gas-phase reaction CoCp(C2Me2)(CO) → CoCp(C2Me2) + CO, C2Me2: 2-butyne by a collision-limit estimate on PBE0-D3(BJ) (remark: not checked against measurements; a ground state's spin is unsure) → log10 of an upper bound on the high-pressure rate constant in s⁻¹ (200 °C) 10.0, log10 of an upper bound on the high-pressure rate constant in s⁻¹ (300 °C) 11.5, log10 of an upper bound on the high-pressure rate constant in s⁻¹ (400 °C) 12.5
gas-phase reaction NbF4(NCO) → NbF4 + NCO by a collision-limit estimate on PBE0-D3(BJ) (remark: not checked against measurements) → log10 of an upper bound on the high-pressure rate constant in s⁻¹ (200 °C) -22.2, log10 of an upper bound on the high-pressure rate constant in s⁻¹ (300 °C) -15.0, log10 of an upper bound on the high-pressure rate constant in s⁻¹ (400 °C) -10.0
the gas-phase reaction Si(NMe2)3(OSiMe3) → Si(NMe2)3 + OSiMe3 by a collision-limit estimate on CCSD(T)//PBE0-D3(BJ) (remark: not checked against measurements) → log10 of an upper bound on the high-pressure rate constant in s⁻¹ (200 °C) -44.7, log10 of an upper bound on the high-pressure rate constant in s⁻¹ (300 °C) -33.2, log10 of an upper bound on the high-pressure rate constant in s⁻¹ (400 °C) -25.1
gas-phase reaction Ti(CF3)(NMe2)3 → Ti(NMe2)3 + CF3 by a collision-limit estimate on ωB97M-V//PBE0-D3(BJ) (remark: not checked against measurements) → log10 of an upper bound on the high-pressure rate constant in s⁻¹ (200 °C) -13.7, log10 of an upper bound on the high-pressure rate constant in s⁻¹ (300 °C) -7.9, log10 of an upper bound on the high-pressure rate constant in s⁻¹ (400 °C) -3.9
the gas-phase reaction TaBr → Ta + Br by a collision-limit estimate on ωB97M(2)//PBE0-D3(BJ) (remark: not checked against measurements; spin-orbit coupling is treated only roughly; a ground state's spin is unsure) → log10 of an upper bound on the high-pressure rate constant in s⁻¹ (200 °C) -22.7, log10 of an upper bound on the high-pressure rate constant in s⁻¹ (300 °C) -16.3, log10 of an upper bound on the high-pressure rate constant in s⁻¹ (400 °C) -11.7
the gas-phase reaction Bi(SiMe3)3 → Bi(SiMe3)2 + SiMe3 by a collision-limit estimate on PBE0-D3(BJ) (remark: not checked against measurements) → log10 of an upper bound on the high-pressure rate constant in s⁻¹ (200 °C) -5.4, log10 of an upper bound on the high-pressure rate constant in s⁻¹ (300 °C) -0.9, log10 of an upper bound on the high-pressure rate constant in s⁻¹ (400 °C) 2.3
gas-phase reaction [Al(NMe2)3]2 → 2 Al(NMe2)3 by a collision-limit estimate on ωB97M(2)//PBE0-D3(BJ) (remark: not checked against measurements) → log10 of an upper bound on the high-pressure rate constant in s⁻¹ (200 °C) -1.5, log10 of an upper bound on the high-pressure rate constant in s⁻¹ (300 °C) 2.2, log10 of an upper bound on the high-pressure rate constant in s⁻¹ (400 °C) 4.8
the gas-phase reaction Sc(nPr)Cl2 → ScCl2 + nPr by a collision-limit estimate on PBE0-D3(BJ) (remark: not checked against measurements) → log10 of an upper bound on the high-pressure rate constant in s⁻¹ (200 °C) -10.8, log10 of an upper bound on the high-pressure rate constant in s⁻¹ (300 °C) -5.5, log10 of an upper bound on the high-pressure rate constant in s⁻¹ (400 °C) -1.8
gas-phase reaction Pt(CO)4 → Pt(CO)3 + CO by a collision-limit estimate on r²SCAN-D4//PBE0-D3(BJ) (remark: not checked against measurements) → log10 of an upper bound on the high-pressure rate constant in s⁻¹ (200 °C) 10.2, log10 of an upper bound on the high-pressure rate constant in s⁻¹ (300 °C) 11.6, log10 of an upper bound on the high-pressure rate constant in s⁻¹ (400 °C) 12.5
gas-phase reaction Hf(SiMe3)4 → Hf(SiMe3)3 + SiMe3 by a collision-limit estimate on ωB97M(2)//PBE0-D3(BJ) (remark: not checked against measurements) → log10 of an upper bound on the high-pressure rate constant in s⁻¹ (200 °C) -9.3, log10 of an upper bound on the high-pressure rate constant in s⁻¹ (300 °C) -4.1, log10 of an upper bound on the high-pressure rate constant in s⁻¹ (400 °C) -0.5
gas-phase reaction [InHCl2]2 → 2 InHCl2 by a collision-limit estimate on ωB97M-V//PBE0-D3(BJ) (remark: not checked against measurements) → log10 of an upper bound on the high-pressure rate constant in s⁻¹ (200 °C) 4.3, log10 of an upper bound on the high-pressure rate constant in s⁻¹ (300 °C) 6.8, log10 of an upper bound on the high-pressure rate constant in s⁻¹ (400 °C) 8.5
gas-phase reaction LaI3 → LaI2 + I by a collision-limit estimate on ωB97M(2)//PBE0-D3(BJ) (remark: not checked against measurements) → log10 of an upper bound on the high-pressure rate constant in s⁻¹ (200 °C) -25.3, log10 of an upper bound on the high-pressure rate constant in s⁻¹ (300 °C) -17.9, log10 of an upper bound on the high-pressure rate constant in s⁻¹ (400 °C) -12.8
the gas-phase reaction VCl3(NHMe) → VCl3 + NHMe by a collision-limit estimate on ωB97M-V//PBE0-D3(BJ) (remark: not checked against measurements; unsure, as CCSD(T) disagrees) → log10 of an upper bound on the high-pressure rate constant in s⁻¹ (200 °C) -9.4, log10 of an upper bound on the high-pressure rate constant in s⁻¹ (300 °C) -4.5, log10 of an upper bound on the high-pressure rate constant in s⁻¹ (400 °C) -1.0
gas-phase reaction SiH2(NEt2)2 → SiH(NEt2)2 + H by a collision-limit estimate on r²SCAN-D4//PBE0-D3(BJ) (remark: not checked against measurements) → log10 of an upper bound on the high-pressure rate constant in s⁻¹ (200 °C) -23.6, log10 of an upper bound on the high-pressure rate constant in s⁻¹ (300 °C) -16.6, log10 of an upper bound on the high-pressure rate constant in s⁻¹ (400 °C) -11.6
gas-phase reaction Ru(iPr-fmd)3 → Ru(iPr-fmd)2 + iPr-fmd, iPr-fmd: N,N'-diisopropylformamidinato by a collision-limit estimate on ωB97M-V//PBE0-D3(BJ) (remark: not checked against measurements) → log10 of an upper bound on the high-pressure rate constant in s⁻¹ (200 °C) -8.4, log10 of an upper bound on the high-pressure rate constant in s⁻¹ (300 °C) -3.0, log10 of an upper bound on the high-pressure rate constant in s⁻¹ (400 °C) 0.7
gas-phase reaction PtCp2 → PtCp + Cp by a collision-limit estimate on r²SCAN-D4//PBE0-D3(BJ) (remark: not checked against measurements) → log10 of an upper bound on the high-pressure rate constant in s⁻¹ (200 °C) -13.5, log10 of an upper bound on the high-pressure rate constant in s⁻¹ (300 °C) -7.5, log10 of an upper bound on the high-pressure rate constant in s⁻¹ (400 °C) -3.3
gas-phase reaction Pb(OH)2 → Pb(OH) + OH by a collision-limit estimate on CCSD(T)//PBE0-D3(BJ) (remark: not checked against measurements) → log10 of an upper bound on the high-pressure rate constant in s⁻¹ (200 °C) -18.9, log10 of an upper bound on the high-pressure rate constant in s⁻¹ (300 °C) -12.6, log10 of an upper bound on the high-pressure rate constant in s⁻¹ (400 °C) -8.2
gas-phase reaction InH2I → InH2 + I by a collision-limit estimate on ωB97M-V//PBE0-D3(BJ) (remark: not checked against measurements) → log10 of an upper bound on the high-pressure rate constant in s⁻¹ (200 °C) -16.0, log10 of an upper bound on the high-pressure rate constant in s⁻¹ (300 °C) -10.5, log10 of an upper bound on the high-pressure rate constant in s⁻¹ (400 °C) -6.6
the gas-phase reaction MnI(CO)5 → Mn(CO)5 + I by a collision-limit estimate on CCSD(T)//PBE0-D3(BJ) (remark: not checked against measurements; a large T1 diagnostic) → log10 of an upper bound on the high-pressure rate constant in s⁻¹ (200 °C) -8.6, log10 of an upper bound on the high-pressure rate constant in s⁻¹ (300 °C) -4.1, log10 of an upper bound on the high-pressure rate constant in s⁻¹ (400 °C) -1.0
gas-phase reaction Ni(dmae)2 → Ni(dmae) + dmae, dmae: 2-dimethylaminoethoxo by a collision-limit estimate on CCSD(T)//PBE0-D3(BJ) (remark: not checked against measurements; a ground state's spin is unsure; the program warned about an electronic state) → log10 of an upper bound on the high-pressure rate constant in s⁻¹ (200 °C) -30.8, log10 of an upper bound on the high-pressure rate constant in s⁻¹ (300 °C) -21.5, log10 of an upper bound on the high-pressure rate constant in s⁻¹ (400 °C) -15.0
gas-phase reaction Ru(acac)3 → Ru(acac)2 + acac, acac: acetylacetonato by a collision-limit estimate on PBE0-D3(BJ) (remark: not checked against measurements) → log10 of an upper bound on the high-pressure rate constant in s⁻¹ (200 °C) -12.0, log10 of an upper bound on the high-pressure rate constant in s⁻¹ (300 °C) -6.1, log10 of an upper bound on the high-pressure rate constant in s⁻¹ (400 °C) -2.0
gas-phase reaction YCp2(SiH3) → YCp2 + SiH3 by a collision-limit estimate on ωB97M(2)//PBE0-D3(BJ) (remark: not checked against measurements) → log10 of an upper bound on the high-pressure rate constant in s⁻¹ (200 °C) -12.4, log10 of an upper bound on the high-pressure rate constant in s⁻¹ (300 °C) -7.2, log10 of an upper bound on the high-pressure rate constant in s⁻¹ (400 °C) -3.6
gas-phase reaction SnCl3(OEt) → SnCl3 + OEt by a collision-limit estimate on ωB97M(2)//PBE0-D3(BJ) (remark: not checked against measurements) → log10 of an upper bound on the high-pressure rate constant in s⁻¹ (200 °C) -14.9, log10 of an upper bound on the high-pressure rate constant in s⁻¹ (300 °C) -8.8, log10 of an upper bound on the high-pressure rate constant in s⁻¹ (400 °C) -4.6
gas-phase reaction SiI2 → SiI + I by a collision-limit estimate on CCSD(T)//PBE0-D3(BJ) (remark: not checked against measurements) → log10 of an upper bound on the high-pressure rate constant in s⁻¹ (200 °C) -13.7, log10 of an upper bound on the high-pressure rate constant in s⁻¹ (300 °C) -8.5, log10 of an upper bound on the high-pressure rate constant in s⁻¹ (400 °C) -4.9
the gas-phase reaction SbH2(OiPr) → SbH2 + OiPr by a collision-limit estimate on PBE0-D3(BJ) (remark: not checked against measurements) → log10 of an upper bound on the high-pressure rate constant in s⁻¹ (200 °C) -10.1, log10 of an upper bound on the high-pressure rate constant in s⁻¹ (300 °C) -5.1, log10 of an upper bound on the high-pressure rate constant in s⁻¹ (400 °C) -1.7
gas-phase reaction W(PF3)3 → W(PF3)2 + PF3 by a collision-limit estimate on ωB97M(2)//PBE0-D3(BJ) (remark: not checked against measurements) → log10 of an upper bound on the high-pressure rate constant in s⁻¹ (200 °C) -10.7, log10 of an upper bound on the high-pressure rate constant in s⁻¹ (300 °C) -5.1, log10 of an upper bound on the high-pressure rate constant in s⁻¹ (400 °C) -1.2
gas-phase reaction In(OSiMe3)3 → In(OSiMe3)2 + OSiMe3 by a collision-limit estimate on ωB97M(2)//PBE0-D3(BJ) (remark: not checked against measurements) → log10 of an upper bound on the high-pressure rate constant in s⁻¹ (200 °C) -20.7, log10 of an upper bound on the high-pressure rate constant in s⁻¹ (300 °C) -13.4, log10 of an upper bound on the high-pressure rate constant in s⁻¹ (400 °C) -8.3
gas-phase reaction [Mo(OMe)5]2 → 2 Mo(OMe)5 by a collision-limit estimate on r²SCAN-D4//PBE0-D3(BJ) (remark: not checked against measurements; a ground state's spin is unsure) → log10 of an upper bound on the high-pressure rate constant in s⁻¹ (200 °C) 7.8, log10 of an upper bound on the high-pressure rate constant in s⁻¹ (300 °C) 10.3, log10 of an upper bound on the high-pressure rate constant in s⁻¹ (400 °C) 12.0
the gas-phase reaction GeHF3 → GeHF2 + F by a collision-limit estimate on ωB97M-V//PBE0-D3(BJ) (remark: not checked against measurements) → log10 of an upper bound on the high-pressure rate constant in s⁻¹ (200 °C) -40.3, log10 of an upper bound on the high-pressure rate constant in s⁻¹ (300 °C) -30.2, log10 of an upper bound on the high-pressure rate constant in s⁻¹ (400 °C) -23.1
gas-phase reaction Ag(Me-amd) → Ag + Me-amd, Me-amd: N,N'-dimethylacetamidinato by a collision-limit estimate on r²SCAN-D4//PBE0-D3(BJ) (remark: not checked against measurements) → log10 of an upper bound on the high-pressure rate constant in s⁻¹ (200 °C) -3.0, log10 of an upper bound on the high-pressure rate constant in s⁻¹ (300 °C) 0.4, log10 of an upper bound on the high-pressure rate constant in s⁻¹ (400 °C) 2.7
gas-phase reaction AlEt3(PMe3) → AlEt3 + PMe3 by a collision-limit estimate on ωB97M(2)//PBE0-D3(BJ) (remark: not checked against measurements) → log10 of an upper bound on the high-pressure rate constant in s⁻¹ (200 °C) 8.7, log10 of an upper bound on the high-pressure rate constant in s⁻¹ (300 °C) 10.5, log10 of an upper bound on the high-pressure rate constant in s⁻¹ (400 °C) 11.7
the gas-phase reaction Nb(NtBu)(NH2)3 → Nb(NtBu)(NH2)2 + NH2 by a collision-limit estimate on r²SCAN-D4//PBE0-D3(BJ) (remark: not checked against measurements) → log10 of an upper bound on the high-pressure rate constant in s⁻¹ (200 °C) -23.0, log10 of an upper bound on the high-pressure rate constant in s⁻¹ (300 °C) -15.8, log10 of an upper bound on the high-pressure rate constant in s⁻¹ (400 °C) -10.7